DFT results

| formula | space group | case | method | remark | result |
|---|---|---|---|---|---|
| tetragonal TiSrO₃ | - | O vacancy neighboring substitutional Mg on the Ti site | r2SCAN meta-GGA | sensitive to the host's soft mode; the perfect host can distort, which the reference lacks | ΔE relative to the closest pair (lowest found, q = 0, d = 4.37 Å) 0.17 eV |
| CuAu-type GaInP₂ | - | antisite P on the In sublattice | DD-RSH-CAM | - | transition level ε(2+/+) measured from the VBM 1.07 eV; transition level ε(2+/+) measured down from the CBM 0.76 eV; transition level ε(+/0) measured from the VBM 1.16 eV; transition level ε(+/0) measured down from the CBM 0.67 eV; transition level ε(0/-) measured from the VBM 1.77 eV; transition level ε(0/-) measured down from the CBM 0.06 eV |
| Hf2Al4C5 | R-3m | (01-15) surface, ending in Al over 2 C | r2SCAN meta-GGA | - | E_surf 1.75 J/m^2 |
| wurtzite GaN | - | N vacancy neighboring substitutional In on the Ga site | HSE06 hybrid DFT | - | binding energy (Fermi level at the valence band maximum, energy released on pairing) 0.04 eV; binding energy (Fermi level in the middle of the gap, energy released on pairing) 0.78 eV; binding energy (Fermi level at the conduction band minimum, energy released on pairing) 0.83 eV; binding energy (neutral defects, energy released on pairing) 0.83 eV |